Calculated properties

According to DFT-r2SCAN, a (114)-oriented Ca3Si4 surface [Imma] has a work function Φ of 3.60 eV. According to r2SCAN energies of spin-polarised determinants, NV⁻ in diamond with side Si and back Si at (−0.7, +2, +0.5)% strain has a singlet–triplet gap (ES − ET) of -0.053 eV.